At the HSE06 ΔSCF on r²SCAN+rVV10 geometries level, an N atom (in C10H31N5Ta; bonded to 2 C and Ta; one of 4 alike) of reacted Ta(NMe2)5 (turned into C10H31N5Ta (with H from the slab, on O)) on a-SiO2 functionalized with OH at 4.1 groups/nm² (coverage 0.69 per nm²) (remark: not checked against measurements; one small patch, and a learned potential made the glass; the surface is metastable, as it has a lower form; other products may be lower) shows a core-level N 1s binding-energy shift (relative to N bonded to 2 C and Ta in gaseous Ta(NMe2)5, the mean over its unlike such atoms) of -0.14 eV.